bare (100) face of MgO, surface Mg atom (bonded to 5 O, and to N of the adsorbate; 0.2 Å above the adsorbate-free surface's top heavy atom; one of 3 alike) beside intact adsorbed ZrCp(NMe2)3, surface concentration Γ = 0.71 nm⁻² by HSE06 ΔSCF on r²SCAN+rVV10 geometries (remark: its lab check passed, but had no case like this; a bond of the surface opens) => Mg 2p3/2 core-level shift with respect to the substrate line 0.52 eV